With a photovoltaic cell's simulation (drift-diffusion, with HSE06's gap and AMSET on r2SCAN's bands), we obtain for orthorhombic InAl₂As₃ in Imm2, no. 44 (light: lamp, lifetime: 1, gap: HSE06, bands: semilocal) a cell efficiency under the lamp of 26.0 %, an open-circuit voltage under the lamp of 0.90 V, a short-circuit current per watt under the lamp of 365 mA/W and a fill factor under the lamp of 79 %. Calculations on tetragonal TiMoAl₆ in P4/mmm, no. 123 with r2SCAN meta-GGA yield a volume of 15.1 Å³ per atom. Calculations on triclinic Mn₄O₅(OH)₃ in P1, no. 1 with r2SCAN+U yield a density of 4.55 g/cm³ and an energy above competing phases of 27 meV/atom. With r2SCAN meta-GGA, we obtain for rhombohedral LiFe₃Pd₄Al₈ in R3̄m, no. 166 a volume of 13.4 Å³ per atom. With r2SCAN+rVV10, we obtain for SmBiMoO5 in P-1 a density of 7.22 g/cm³, an energy above competing phases of 66 meV/atom and a states at Fermi level of 0.17 per eV per atom. Calculations on Heusler Fe₂VGe with DFT (PBEsol) yield a bulk modulus of 236 GPa. With r2SCAN+rVV10, we obtain for a hexagonal GaSnSb(101̄0) slab in P6₃mc, no. 186 a work function of 4.39 eV. With r2SCAN meta-GGA, we obtain for a cubic PbPtSe(110) slab in P2₁3, no. 198 a work function of 4.17 eV.